DFT results

ZnSnBi2 (I-42d), [001] axis strained uniaxially by -1.5% by PET-OMat-S (machine-learned potential) => lowest zone-center optical phonon frequency (negative if imaginary) 31.40 1/cm
CsRb2KF4 (Imm2) by DFT (PBEsol) => lowest zone-center optical phonon frequency (negative if imaginary) -53.18 1/cm, direction-averaged optical dielectric constant 2.180, static refractive index n(0) averaged over directions 1.476
Al3P2As (Imm2) by DFT (PBEsol) => lowest zone-center optical phonon frequency (negative if imaginary) 105.9 1/cm, direction-averaged optical dielectric constant 8.720, average κ_L at 300 K 40.97 W/(m K), orientation-averaged phonon thermal conductivity at 300 K for isotopically pure material 40.97 W/(m K), static refractive index n(0) averaged over directions 2.953
Ti3NbAl2 (P-3m1) by hybrid DFT (HSE06) => lowest zone-center optical phonon frequency (negative if imaginary) 74.86 1/cm
Cu2InGaTe4 (I-42m), +1% equibiaxial strain in (001) by N12 => lowest zone-center optical phonon frequency (negative if imaginary) 51.60 1/cm
InGaY4P6 (Cm) by MACE-MPA-0 (machine-learned potential) => lowest zone-center optical phonon frequency (negative if imaginary) 48.34 1/cm
Ti3NbCN3 (R3m) by PET-MAD-S 1.6 (machine-learned potential) => lowest zone-center optical phonon frequency (negative if imaginary) 130.0 1/cm
AgCu2VSe4 (P-42m) by PBEsol+U => lowest zone-center optical phonon frequency (negative if imaginary) 49.40 1/cm
Sc2NiAg (P4/mmm) by PET-OMat-S (machine-learned potential) => lowest zone-center optical phonon frequency (negative if imaginary) 97.90 1/cm
CsRb2ScP2O8 (P-3m1) by DFT (PBEsol) => lowest zone-center optical phonon frequency (negative if imaginary) 38.69 1/cm, direction-averaged optical dielectric constant 3.115, static refractive index n(0) averaged over directions 1.765, birefringence n_∥ − n_⊥ relative to the optic axis -0.056
Ag4Cl3Br (I-42m), [001] axis strained uniaxially by -0.75% by DFT (PBEsol) => lowest zone-center optical phonon frequency (negative if imaginary) 15.53 1/cm
Ba3As2Bi (P-62m) by DFT (PBEsol) => lowest zone-center optical phonon frequency (negative if imaginary) 33.09 1/cm
ScPdAgZn (F-43m) by DFT (PBEsol) => lowest zone-center optical phonon frequency (negative if imaginary) 98.32 1/cm
Be2Cd2STe3 (Pmm2) by DFT (PBEsol) => lowest zone-center optical phonon frequency (negative if imaginary) 27.09 1/cm
GaAl3AsSb3 (P3m1) by MACE-MPA-0 (machine-learned potential) => lowest zone-center optical phonon frequency (negative if imaginary) 43.34 1/cm
Sb2O3 (P31c) by PET-OMat-S+D3(BJ) (machine-learned potential) => lowest zone-center optical phonon frequency (negative if imaginary) -47.03 1/cm